| Formula | Symmetry | Case | Functional | Remark | Result | measured |
|---|---|---|---|---|---|---|
| orthorhombic NbWSSe3 | Pmm2 | vanadium substituting for Nb (next to 4 S and 2 Se), 1/4 substitution | optB88-vdW | doubtful: it includes the strain energy of another functional's geometry | energy of substitution 0.69 eV | - |
| Al2InGaTe4 | I222 | - | PBEsol | - | max. Γ phonon freq. (computed cell) 303.3 cm^-1 | - |
| NaTh | Cmmm | - | r2SCAN | - | volumetric mass density 6.310 g/cm3; ⟨dNN⟩ 3.370 angstrom; average bond length from Th to its 12 closest atoms 3.698 angstrom; average bond length from Na to its 12 closest atoms 3.698 angstrom | - |
| Cs2Pb2Cl3Br3 | Amm2 | - | PET-MAD-S 1.6 (machine-learned potential) | - | E_f -1.71 eV/atom | - |
| Au3Ag5 | P-6m2 | neutral Ag vacancy (site 2 of 3), 24-atom cell | PBEsol | - | density of states within about 0.4 eV of the Fermi energy 0.286 states/eV per atom | - |
| orthorhombic SrHfO3 | Imma | point defect Bi_Sr, 1/6 substitution | PBE | - | calculated largest Eg near the Fermi energy 3.093 eV; calculated energy gap between occupied and unoccupied states 0.000 eV | undoped SrHfO3 (cubic perovskite, Pm-3m): band gap = 6.1 eV |
| Cu3Ti-type Cu3Sn(100) | - | 6.4 Å thick | PBE | doubtful: it includes the strain energy of another functional's geometry | γ_surf 0.95 J/m^2 | - |
| orthorhombic PtSi(010) | Pnma | 7.3 Å thick | PBE | - | density of states within about 0.4 eV of the Fermi energy 0.413 states/eV per atom | - |
| GeBi2Te4 | R-3m | sheet, 2 layers | r²SCAN+rVV10 | - | ionization potential 5.10 eV | - |
| hexagonal NbMoCN | P6_3mc | point defect P_C, 1/8 substitution | PBE | - | lattice constant a 2.951 angstrom; c 11.65 angstrom; mean distance between the dopant and its 6 nearest neighbours 2.342 angstrom; change in average atomic volume 2.556 % | - |
| Cu3SnO4 | - | two-dimensional (2D) nanosheet | PET-OMat-S (machine-learned potential) | doubtful: the cell and its end members may not have kept one structure | mixing enthalpy ΔH_mix with respect to SnO and CuO in the same 2D structure 18.79 meV/atom | - |
| trigonal CuI | P3m1 | two-dimensional (2D) nanosheet, 1L | HSE06 | - | EA 2.20 eV | CuI (F-43m): electron affinity = 2.1 eV |
| Si3GeSn2 | P3m1 | - | PBEsol | - | average volume per atom 25.0 Å^3/atom | - |
| GeIn2Te4 | R-3m | - | LDA | - | density of states within about 0.2 eV of the Fermi energy 0.255 states/eV per atom | - |
| Si3C | R-3m | - | GFN1-xTB (tight binding) | - | density of states within about 0.4 eV of the Fermi energy 0.131 states/eV per atom | - |
| tetragonal IrCo2Pt(100) | I-4m2 | 3.7 Å thick | PBE | doubtful: it includes the strain energy of another functional's geometry | γ_surf 2.59 J/m^2 | - |